According to r2SCAN+U, KMnVO4 in P21/c, no. 14 has a calculated Eg^dir of 3.09 eV.